Calculations on the reaction O-H* + Co(iPr-amd)2 → O-Co(iPr-amd)* + HiPr-amd (Co(iPr-amd)2 = bis(N,N'-diisopropylacetamidinato)cobalt) at a full inhibitor layer of (dimethylamino)trimethylsilane (bound by SiMe3(NMe2) + H* → SiC3H9* + C2H7N; 0.7 per nm²) on methyl-functionalized amorphous SiO2 (model of SiOCH) with 2.8 Si-CH3/nm² and 1.4 OH/nm² (1.45 nm² cell) with optB88-vdW//r2SCAN+rVV10 (remark: not checked against measurements; its electronic state is in doubt; one patch of a glass that a learned potential made; the slab may have a lower form) yield a reaction energy (from the separated reactants to the adsorbed products) of -1.40 eV.
With transition-state theory on r2SCAN+rVV10, we obtain for the reaction [C6H17N2Si]* + Ru(acac)3 → acac* + [C6H17N2Si]Ru(acac)2* (Ru(acac)3 = tris(acetylacetonato)ruthenium) at a full inhibitor layer of bis(dimethylamino)dimethylsilane (bound by SiMe2(NMe2)2 → SiC6H17N2* + ½ H2; 1.9 per nm²) on bare Ru(0001) surface (1.57 nm² cell, gas at 10 Pa) (remark: not checked against measurements; from a constrained structure, not a true saddle; the final products' energy is unknown; with estimated vibrations) a log10 of the net rate per site in s⁻¹, ignoring competing reactions (150 °C) of -31.2, a log10 of the net rate per site in s⁻¹, ignoring competing reactions (250 °C) of -26.6 and a log10 of the net rate per site in s⁻¹, ignoring competing reactions (350 °C) of -23.5.
With transition-state theory on r2SCAN+rVV10, we obtain for HfCl4 adsorbed on a full inhibitor layer of 1,2-ethanedithiol (bound by ethanedithiol → C2H5S2* + ½ H2; 3.4 per nm²), less one molecule per cell, on bare W(110) surface (1.48 nm² cell, gas at 10 Pa) (remark: not checked against measurements; with estimated vibrations) a log10 of the equilibrium fractional coverage by the intact molecule, ignoring reactions (250 °C) of 0.0.
Calculations on the reaction MoH(C5H5)2* + H2 → MoH2(C5H5)* + CpH on amorphous HfO2 with 6.7 OH per nm² after the reaction O-H* + MoCp2H2 → O-MoH(C5H5)2* + H2 (1.19 nm² cell) with r2SCAN+rVV10 (remark: one patch of a glass that a learned potential made; the reference surface relaxed to a lower form) yield a length of the new Mo-H bond in the product of 1.68 Å.